First-principles data

According to PBEsol ΔSCF on r2SCAN+rVV10 geometries, a surface As atom (bonded to 3 In, and to Zn of the adsorbate; 0.3 Å below the adsorbate-free surface's top heavy atom) beside the adsorbed product of the step ZnEt2 → ZnEt* + Et* on clean InAs(110) surface (adsorbate coverage of 0.64 per nm²) (remark: its lab check passed, but had no case like this; its calibration, in a metal, may not carry over; the product may have lower forms) has an As 3d5/2 binding energy (referenced to the vacuum level of the adsorbate-free surface, calibrated to one measured line) of 45.57 eV. According to r2SCAN ΔSCF on r2SCAN+rVV10 geometries, a surface As atom (bonded to 3 Ga, and to Ta of the adsorbate; 0.2 Å below the adsorbate-free surface's top heavy atom) beside intact adsorbed TaCl5 on clean GaAs(110) surface (adsorbate coverage of 0.74 per nm²) (remark: its lab check passed, but had no case like this; its calibration, in a metal, may not carry over) has an As 3d5/2 binding energy (referenced to the vacuum level of the adsorbate-free surface, calibrated to one measured line) of 45.87 eV. According to HSE06 ΔSCF on r2SCAN+rVV10 geometries, a surface As atom (bonded to 2 In, and to O of the adsorbate; 0.2 Å above the adsorbate-free surface's top heavy atom) beside adsorbed atomic O on bare In0.5Ga0.5As(110) (coverage 0.69 per nm²) (remark: its lab check passed, but had no case like this; the alloy is an ordered stand-in; its calibration, in a metal, may not carry over; a bond of the surface opens) has an As 3d5/2 binding energy (referenced to the vacuum level of the adsorbate-free surface, calibrated to one measured line) of 46.15 eV.